Computed values

Crystal & Symmetry & Functional & Formation energy from the elements [eV per atom] \\
\hline
orthorhombic BeCd$_2$HgSe$_4$ & Pmm2 & PET-OMat-S (machine-learned potential) & -0.5 \\